Calculated properties

cubic cobalt ferrite (CoFe2O4) in Fd-3m, 20 GPa | LDA | calculated electronic band gap 0.00 eV
monoclinic PtAu2NiSi4 in Pm | MACE-MPA-0 (machine-learned potential) | E_f -0.23 eV atom⁻¹
tetragonal Zn5S4Te in I-4m2, biaxially strained by +0.5% in the (001) plane | Stillinger-Weber (force field) | mean atomic volume 21.7 Å3/atom
monoclinic WMoSSe3 in Cm | PBE+D3(BJ) | B0 58 GPa
GeBrI, 2D form, ε_biax = +1.5% in plane | r2SCAN (remark: doubtful) | ionization potential (IP) 6.78 eV
tetragonal NiAgCo2 in P4mm | PBE | magnetic moment per atom 0.96 Bohr magnetons per atom
Ce2Al2GeSi in Imm2 | PBE | mean atomic volume 22.0 Å3/atom
hexagonal Ga2SbBr in P-6m2 | rev-vdW-DF2 | E_f -0.21 eV atom⁻¹
tetragonal LaIrIn5 in P4/mmm, biaxially strained by -0.8% in the (001) plane | PET-MAD-S 1.6 (machine-learned potential) | mean atomic volume 23.8 Å3/atom
LaScBr4Cl2 in Pm, +0.75% uniaxial strain along [001] | PET-OMat-S+D3(BJ) (machine-learned potential) | strain energy 0.065 meV/atom | uniaxial stress (+ tensile, − compressive) 0.097 GPa
hexagonal In2GaAlO6 in P-6m2, uniaxial [0001] strain of +2.4% | PBEsol (remark: doubtful) | mh* (harmonic average over directions) 2.005 m₀
tetragonal MgCd4Se5 in I-4m2, uniaxial [110] strain of -1% | PET-OMAD-S (machine-learned potential) | mean atomic volume 27.7 Å3/atom
orthorhombic CdHgSeTe in Pmm2, [001]–[010] shear strain: +1.8% | r2SCAN (remark: doubtful: the gap is so narrow that the bands may be crossed or inverted) | calculated minimum direct band gap 0.105 eV
Al4TiC4 in P-3m1 | PBE | density of states within about 0.4 eV of the Fermi energy 0.145 states/eV per atom
orthorhombic Hf2GaAl in Cmmm, biaxially strained by +1% in the (010) plane | PBE | density of states within about 0.2 eV of the Fermi energy 0.736 states/eV per atom | strain energy 1.653 meV/atom | ⟨σ∥⟩ (tension positive) 1.526 GPa
rhombohedral MnTi2SnO6 in R3, +1.5% (0001) biaxial strain, out-of-plane dimension fixed | PBEsol | average nearest-neighbor distance 1.973 angstrom | shortest Sn–neighbor distance in the first coordination shell 2.393 angstrom | distance from tin to the furthest atom in its first coordination sphere 2.502 angstrom
SnSi5Ge6 in C2 | GFN1-xTB (tight binding) (remark: without LO-TO splitting) | highest Γ-point phonon frequency 344 1/cm
GeSi5 in P3m1 | PBE0@PBE | calculated minimum direct band gap 2.620 eV
tetragonal Pb2HfTiO6 in P4/mmm | LDA | calculated minimum direct band gap 1.533 eV
Ga4Se3S in P3m1 | PET-OMAD-S+D3(BJ) (machine-learned potential) | E_f -0.56 eV atom⁻¹
monoclinic hafnium(IV) oxide | r2SCAN | energy relative to the fluorite phase -83.71 meV/atom
CuMoP2S6 in C2 | rev-vdW-DF2 | highest spin magnetic moment among all atomic sites 2.105 μ_B
monoclinic Sn3Ge4Si3 in Cm, biaxially strained by +2% in the (11-20) plane | r2SCAN | strain energy 8.179 meV/atom | ⟨σ∥⟩ (tension positive) 2.694 GPa
tetragonal Rb2MgZnF6 in P4/mmm, biaxially strained by -0.75% in the (001) plane | PET-OMAD-S (machine-learned potential) | strain energy 0.661 meV/atom | ⟨σ∥⟩ (tension positive) -1.052 GPa